First-principles data

Formula & System & Functional & Remark & Result \\
\hline
H interstitial in low-density amorphous InGaZnO4 (5.53 g/cm³) & - & hybrid DFT (HSE06) & a learned potential made the glass; not checked against measurements; the RPA puts such levels lower in energy; some of its traps are shallow in r2SCAN, and may ionise in a larger cell & standard deviation over samples of the +1/-1 transition level, between each charge's most stable site 0.13 eV \\
amorphous indium gallium oxide with an atomic In:Ga ratio of 3:1 & O atom (neighbours Ga at 2.01 Å (which has 5 O), In at 2.18 Å (6 O), In at 2.18 Å (5 O), In at 2.19 Å (6 O); 3.07 Å from the defect) at an O vacancy (charge +2; the missing O was bonded to 3 In and 1 Ga; nearest metals Ga at 1.9 Å, In at 2.3 Å, In at 2.5 Å, In at 2.5 Å and In at 3.4 Å) & LAK with a full core hole on r²SCAN geometries & such values missed their lab check; a learned potential made the glass; includes a lasting rearrangement of the glass & defect-induced shift of the same atom's O K-edge onset -0.24 eV; shift of the intensity-weighted mean energy of the O K-edge absorption vs. the same atom with the defect absent 0.37 eV \\
tetragonal P42/nmc HfO2 with Sc and Ta substituting 3.12% and 3.12% of the cations, respectively & fully relaxed Hf30ScTaO64 supercell, one special quasi-random structure & DFT (LDA) & not checked against measurements; the cell is held, and may deform if free & tr(ε_∞)/3 5.25 \\
Si-O bond-breaking step in wet etching of Ga silicate by aqueous HF plus H3O⁺ (cluster model Si(OH)3-OGa(OH)2(H2O)) & 3 additional explicit water molecules, 1 M preassociated etchant, associative pathway & r²SCAN-D4/SMD//B3LYP-D4 & this method missed its lab check; the metal has fewer neighbors than in many solids, so may react far more easily than its film; the metal may hold too few waters; forms with a further bridge, which can be much lower, were left out & overall free-energy barrier ΔG‡ (25 °C, largest climb from the reactants or any earlier minimum) 51.7 kJ/mol; log10 of the Eyring rate constant per bond (s⁻¹) at 25 °C and 1 M preassociated etchant 3.7 \\
bare molybdenum(110) & bis(tert-butylimido)bis(dimethylamido)molybdenum adsorbed on a full inhibitor layer of 3-hexyne (bound by hexyne → C6H9* + ½ H2; 3.3 per nm²), 1.54 nm² surface unit cell, gas-phase pressure of 10 Pa & transition-state theory on optB88-vdW//r²SCAN+rVV10 & not checked against measurements; its electronic state is in doubt; with estimated vibrations & log10(θ) at adsorption-desorption equilibrium for the intact molecule, 250 °C, reactions ignored -7.1 \\
coincidence interface of Cu(111) with two sheets of graphene & cell matching 12:13, misorientation 16.1°, strain on graphene -1.5%/-1.5% & rev-vdW-DF2 & not checked against measurements; an idealized interface & cleavage work within the copper, leaving the interfacial copper layer attached 2.67 J m-2 \\
GaMe3 adsorbed on amorphous SiO2 with 2.1 OSiMe3 and 2.1 OH per nm² & coverage 0.69 per nm², intact & RPBE-D3//r²SCAN+rVV10 & not checked against measurements; distant slab atoms move, so it may depend on the cell's size; one small patch, and a learned potential made the glass; the surface is metastable, as it has a lower form & adsorption energy (negative if bound) -0.63 eV \\
reaction H2* → 2 H* on Mo/N-terminated β-Mo2N(001) & - & harmonic transition-state theory on optB88-vdW//rev-vdW-DF2 & the same calculation in rev-vdW-DF2 missed its lab check on barriers & log10 of the forward rate coefficient in s⁻¹ at 200 °C 12.2; log10 of the forward rate coefficient in s⁻¹ at 300 °C 12.4; log10 of the forward rate coefficient in s⁻¹ at 400 °C 12.5; log10 k_b (s⁻¹ per site, unit coverages) at 300 °C 8.8; log₁₀ of the surface reaction probability per collision from the gas phase at 300 °C 0.0 \\
aqueous cleavage of the Ge-O bond of GeH2(GeH3)-OH (a cluster model of germanium) by HF with H3O⁺ & 3 additional explicit water molecules, 1 M preassociated etchant, associative pathway & ωB97M-V/C-PCM//B3LYP-D4 & this method missed its lab check; rough, as its top isn't a saddle & overall free-energy barrier ΔG‡ (25 °C, largest climb from the reactants or any earlier minimum) 28.0 kJ/mol; log10 of the Eyring rate constant per bond (s⁻¹) at 25 °C and 1 M preassociated etchant 7.9 \\
single zinc adatom on the hydrogen-terminated (111) surface of silicon (one hydrogen atom per top-layer atom) & no reaction with the surface & HSE06+D3(BJ)//r²SCAN+rVV10 & the same calculation in r2SCAN+rVV10 missed its lab check & energy released on adsorbing a free atom from vacuum (positive if exothermic) 0.25 eV \\
gas-phase dissociative electron attachment e⁻ + GeCl3(SMe) → GeCl3⁻ + SMe & - & B2GP-PLYP-D3(BJ)//ωB97X-D3(BJ) & not checked against measurements & thermochemical threshold at 0 K -0.73 eV \\
bare CoSi2(111), ending in a Si-Co-Si trilayer & Cl atom (in Cl3Ge; bonded to Ge; one of 2 alike) of reacted GeCl4 (split into Cl3Ge (on Co and Si) and Cl (on Co and Si)), coverage 0.91 per nm² & PBEsol ΔSCF on r²SCAN+rVV10 geometries & its lab check passed, but had no case like this; other products may be lower & Fermi-referenced Cl 2p3/2 XPS binding energy calibrated to a single measured peak 198.54 eV \\
AlN(0001) surface with 3/4 of the topmost Al atoms terminated by NH2 and the remaining 1/4 by NH3 & Si atom (in Cl3Si; bonded to 3 Cl, and to N of the surface) of reacted SiCl4 (split into Cl3H2NSi (with NH2 from the slab, with no bond to the surface) and Cl (on Al)), 1.00 nm⁻² coverage & PBEsol ΔSCF on r²SCAN+rVV10 geometries & not checked against measurements; the slab has an unscreened polarization field; other products may be lower & E_B(Si 2p3/2) − E_B(Si 2p3/2 of Si bonded to 4 Cl in gas-phase SiCl4) -2.55 eV \\
dissociation step *RhH(PF3)2 → *RhH(PF3) + *PF3 on the (111) facet of Rh & - & r²SCAN+rVV10//rev-vdW-DF2 & this method puts whole depositions too far uphill; a bond is so stretched that an adsorbate may be little more than its pieces; a ligand is bound by another atom than usual; the slab's lower magnetic state isn't used & ΔE_rxn (species adsorbed separately) -0.29 eV \\
COH* → CO* + H* on Ir(211) & - & RPBE//rev-vdW-DF2 & not checked against measurements & ΔE_rxn (species adsorbed separately) -1.26 eV \\
Si nitride Si-N bond cleavage by OH⁻ (Si(NHSiH3)2(NH2)-NH2 cluster, aqueous phase) & associative attack at 1 molar etchant, with 3 more water molecules included explicitly & ωB97M-V/C-PCM//B3LYP-D4 & this method missed its lab check; the change with temperature is unreliable; ωB97M-V's Si-N barriers are far below those from measured etch rates & log10 of the pseudo-first-order Eyring rate constant per bond in s⁻¹ at 80 °C and 1 mol/L etchant 2.1 \\